Calculated properties

hexagonal WC (tungsten carbide) in No. 187, vacancy-assisted Pt migration, substituting for W, as a complex with a vacant W site by RPBE on r²SCAN geometries (remark: not checked against measurements) => solute–vacancy binding energy (positive = attractive) 0.92 eV
non-centrosymmetric orthorhombic Pca21 Hf0.5Zr0.5O2 with Se on 6.25% of the anion positions, fully relaxed, single Hf16Zr16O60Se4 SQS by LDA (remark: not checked against measurements) => a-axis lattice constant 5.246 Å, b-axis length 5.123 Å, c 5.050 Å